{"formula": "a-SiO2 (4.1 OH/nm²)", "case": "reaction O-H* + MoOCl4 → O-MoOCl3* + HCl at a full inhibitor layer of (dimethylamino)trimethylsilane (bound by SiMe3(NMe2) + H* → SiC3H9* + C2H7N; 2.8 per nm²), 1.45 nm² cell", "xc": "r²SCAN+rVV10", "remark": "one patch of a glass that a learned potential made; the slab has a lower form", "H–Cl distance of the forming or breaking bond in the activated complex [Å]": 1.63, "Mo–O distance of the forming or breaking bond in the activated complex [Å]": 2.17, "O–H distance of the forming or breaking bond in the activated complex [Å]": 1.10, "Mo–Cl distance of the forming or breaking bond in the activated complex [Å]": 3.34}